DFT-r2SCAN gives the CaY5Ru4(110) surface in P4/mmm, #123 (t_film = 9.6 Å) a surface energy per unit area of 1.4 J m⁻². r2SCAN+SOC gives the (100) surface of CsHIF7 in P-1 (10.2 Å film) (remark: doubtful: it includes the strain energy of another functional's geometry) a surface energy per unit area of 0.2 J m⁻². DFT-PBEsol predicts that the wurtzite-derived Mg2SbN3(110) surface in Cmc2_1, #36 (t_film = 5.1 Å) has a surface energy per unit area of 1.7 J m⁻². r2SCAN+SOC predicts that the (10-10) surface of Y3Pt2AuZn3 in P-62m (6.3 Å film) (remark: doubtful: it includes the strain energy of another functional's geometry) has a surface energy per unit area of 1.5 J m⁻². SevenNet-l3i5+D3(BJ) (machine-learned potential) gives the Rb2KRhF6(110) surface in Fm-3m, #225 (t_film = 6.3 Å) a surface energy per unit area of 0.4 J m⁻². DFT-HSE06 gives the CsPSSe2(110) surface in Immm, #71 (t_film = 11.4 Å) a surface energy per unit area of 0.1 J m⁻². optB88-vdW gives the LiBa2RuO6(110) surface in Fm-3m, #225 (t_film = 11.3 Å) (remark: doubtful: it includes the strain energy of another functional's geometry) a surface energy per unit area of 1.0 J m⁻². SevenNet-0 (machine-learned potential) gives the Pd5Ni2(100) surface in I4/mmm, #139 (t_film = 4.0 Å) a surface energy per unit area of 1.6 J m⁻².